First-principles data

1. Rb2SnSi3O9 (P63/m): r2SCAN effective mass of electrons in the (001) plane 0.50 m_e, electron effective mass along c 0.42 m_e
2. calcium platinum oxide (Ca2PtO4) (#61): r2SCAN electron mass parallel to the b-axis 1.4 m_e, effective mass of electrons along the crystallographic a axis 1.7 m_e